| compound | system | theory | remark | quadrupole coupling C_Q of ¹¹⁵In [MHz] | field-gradient asymmetry η |
|---|---|---|---|---|---|
| a-InGaZnO4 | In atom (with a share of the trapped electrons; neighbours O at 2.10, 2.12 and 2.15 Å; nearest metal Ga at 3.12 Å; 1.69 Å from the defect) at an O vacancy (charge 0; the missing O was bonded to 3 In and 1 Ga; nearest metals In at 1.7 Å, In at 2.2 Å, Ga at 2.2 Å, In at 2.3 Å and Ga at 3.5 Å) | HSE06 on r²SCAN geometries | such values missed their lab check, which had only other elements; a learned potential made the glass; it may ionize in a larger cell | 167 | 0.45 |